Simulation summary

1. MgSn (R-3m): PET-OMat-S (machine-learned potential) (remark: doubtful: it relaxed to a cell whose proportions differ from the given one's by over 8%) lowest optical phonon at the zone centre (negative if imaginary) 79.36 cm⁻¹
2. Al3PAs2 (Imm2): GFN1-xTB (tight binding) lowest optical phonon at the zone centre (negative if imaginary) 67.99 cm⁻¹
3. sphalerite-type cadmium(II) telluride, -1% biaxial strain in the (111) plane: CHGNet 0.3.0+D3(BJ) (machine-learned potential) lowest optical phonon at the zone centre (negative if imaginary) 114.0 cm⁻¹
4. cubic perovskite CaSnO3 (Pm-3m): GGA-PBEsol lowest optical phonon at the zone centre (negative if imaginary) -143.0 cm⁻¹
5. PbRu2NbO6 (P4/mmm): MACE-MPA-0 (machine-learned potential) lowest optical phonon at the zone centre (negative if imaginary) -279.8 cm⁻¹
6. Na2LiF3 (P-3m1), +2% biaxial strain in the (0001) plane, other dimensions held: GGA-PBE lowest optical phonon at the zone centre (negative if imaginary) 49.79 cm⁻¹
7. HfSnO4 (I41md): r²SCAN lowest optical phonon at the zone centre (negative if imaginary) 74.76 cm⁻¹
8. BaLaGaO4 (I4mm), -3% uniaxial strain along [001]: GGA-PBE lowest optical phonon at the zone centre (negative if imaginary) 48.30 cm⁻¹, mean electronic relative permittivity 4.785, long-wavelength refractive index (mean over directions) 2.188, birefringence (extraordinary less ordinary index) 0.084
9. Li2LaGa (Fm-3m): GGA-PBE lowest optical phonon at the zone centre (negative if imaginary) 88.12 cm⁻¹
10. wurtzite CdS (P63mc): GGA-PBE lowest optical phonon at the zone centre (negative if imaginary) 41.20 cm⁻¹
11. magnesium diiodide, free-standing 2D crystal, +1.6% uniaxial strain in its plane, at right angles to a shortest lattice vector: vdW-DF-cx lowest optical phonon at the zone centre (negative if imaginary) 62.35 cm⁻¹
12. GeBiSbTe4 (I-4m2): MACE-MPA-0 (machine-learned potential) lowest optical phonon at the zone centre (negative if imaginary) -85.77 cm⁻¹